Simulation summary

We ran GGA-PBEsol on Pb on the Sb site in As3La2Ni4Sb in P-4m2 (1 out of 4) and found that its density of states within about 0.4 eV of the Fermi level is 0.550 states/eV per atom.